Computed values

Calculations on Ba4PbS5 in I4, #79 with r2SCAN+rVV10 yield a bulk/shear modulus ratio of 1.83, a longitudinal wave velocity of 4.03 km s⁻¹, a transverse acoustic velocity of 2.27 km s⁻¹, a mean sound speed of 2.52 km s⁻¹, a T_D of 238 K and an amorphous limit of the lattice thermal conductivity of 0.48 W/(m·K).
Calculations on Au3LaPd in P2_1/m, #11 with DFT-r2SCAN yield an unscreened Drude plasma frequency ħω_p of 3.38 eV, a minimum Drude plasma frequency over polarization directions of 3.18 eV, a lowest plasmon energy of 10.31 eV, a total solar absorptance of an opaque surface of 43 %, a VLT (10 nm film) of 31 % and a hyperbolic window width of 0.00 eV.
With DFT-r2SCAN, we obtain for Pd5AgGe2 in Immm a Re ε_r at 633 nm wavelength of -5.7 and an imaginary part of the dielectric function at 633 nm of 18.
Calculations on Nb2RuV in P4/mmm, #123 with DFT-r2SCAN yield a worst-axis ρ_0λ of 11.3 ×10⁻¹⁶ Ω m².
Calculations on C2H14CuF8N2O4V2 in P-1, #2 with r2SCAN+U+rVV10 yield a nitrogen electric field gradient (V_zz) of 2.43 ×10²¹ V/m², an asymmetry parameter η of the N EFG tensor of 0.18, an absolute value of eQV_zz/h at the nitrogen nucleus of 1.20 MHz, a frequency of the uppermost N NQR line of 0.955 MHz, a copper electric field gradient (V_zz) of -19.6 ×10²¹ V/m² and an asymmetry parameter η of the Cu EFG tensor of 0.26.
With DFT-r2SCAN, we obtain for Ca3Pt2Sn4 in C2/m an average Bader charge of Ca of 1.41 e, an average Bader charge of Pt of -1.48 e and an average Bader charge of Sn of -0.31 e.
Calculations on InPd8Sb2 in C2/m, #12 with DFT-r2SCAN yield an indium electric field gradient (V_zz) of -7.17 ×10²¹ V/m², an asymmetry parameter η of the In EFG tensor of 0.32, an absolute value of eQV_zz/h at the indium nucleus of 134 MHz, a frequency of the uppermost In NQR line of 22.1 MHz, an antimony electric field gradient (V_zz) of -8.45 ×10²¹ V/m² and an asymmetry parameter η of the Sb EFG tensor of 0.42.
With r2SCAN+rVV10 shifted to the HSE06 gap, we obtain for BiCsRb in R3m, #160 a n(E ⊥ c) at 589 nm of 2.72 and a refractive index for 589 nm light polarised parallel to the c-axis of 2.80.